Simulation summary

formula, symmetry, system, method, remark, ⁹³Nb quadrupolar coupling constant (CQ) [MHz]
monoclinic zirconium dioxide, P21/c, "F_i-Nb_Zr associate, charge -1, spin 1/2, about C1 symmetry, nucleus: Nb with 7 O at 1.97 to 2.39 Å, part of the defect and with the most spin", PBEsol on HSE06 geometries, "not checked against measurements; the sign means little, as η is near 1", -61.0